DFT results

Task: estimate the GGA-PBEsol result for MnFePtNi5 (P4/mmm).
Answer: E_f -0.1 eV/atom

Q: What does GGA-PBEsol give for orthorhombic NaBTe2 (Amm2) (remark: doubtful: it includes the strain energy of another functional's geometry)?
A: The E_f is 0.0 eV/atom.

Task: estimate the GGA-PBE result for monoclinic Pd2Ni3 (C2/m) (ISPIN = 1) (remark: doubtful).
Answer: lattice parameter a 8.806 angstrom

Q: What does HSE give for tetragonal LiCaSb (P4/nmm)?
A: The calculated direct band gap is 1.516 eV.

Task: estimate the GGA-PBE result for tetragonal Cs2Ge2Cl3Br3 (P-4m2).
Answer: mean atomic volume 33 Å3/atom

Q: What does GGA-PBEsol give for orthorhombic Ti3GeO8 (Cmmm)?
A: The mean atomic volume is 10 Å3/atom.

Task: estimate the PET-OMat-S (machine-learned potential) result for orthorhombic Pb3SnTi2O9 (Cmmm) (4.5 GPa).
Answer: mean atomic volume 13 Å3/atom

Q: What does GGA-PBEsol give for monoclinic ZnN2H4S (P2_1)?
A: The modulus of rigidity (Hill average) is 17.03 GPa, the polycrystalline Young's modulus (Hill) is 42.68 GPa, the Poisson's ratio (Voigt–Reuss–Hill average) is 0.253, the longitudinal sound speed in the polycrystalline material is 4.376 km s⁻¹ and the isotropic aggregate VS is 2.516 km s⁻¹.

Q: What does PBE+U give for Ba3V2Ge4O14 (C2)?
A: The mean atomic volume is 15 Å3/atom.

Task: estimate the GGA-PBEsol result for Hf3ZrC2N2 (I4/mmm).
Answer: DOS near EF (about ±0.2 eV) 0.223 states/eV per atom

Q: What does AM05 give for B2 cobalt aluminide?
A: The DOS near EF (about ±0.2 eV) is 0.396 states/eV per atom.

Task: estimate the HSE06@PBE result for monoclinic Si2GeO6 (C2) ([010] axis strained uniaxially by +0.5%).
Answer: calculated bandgap 6.6 eV